DFT results

Within r²SCAN molecular dynamics, the recoil ejection of F from the surface of TiN(100) slab, bare before N was replaced by 3 F at 8.4 per nm² (outermost F atom with 1 F-Ti bond to the surface, 7.522 eV recoil along the outward surface normal, 0.71 nm² cell, 0 K, single trajectory) (remark: the fragment may still share charge with the slab where its flight was stopped) is found to have a maximum restoring force on the F atom of 3.36 eV/Å, a F height change z − z0 at the peak restoring force of 0.63 Å, an angle between the flight direction and the surface normal as the F comes clear of 19 °, an E_kin,∥(F) on clearing the surface of 0.23 eV, an E_kin of the slab at the instant the ejected F clears the surface of 0.27 eV and a greatest atomic displacement in the substrate at the instant the recoiling F escapes of 0.36 Å.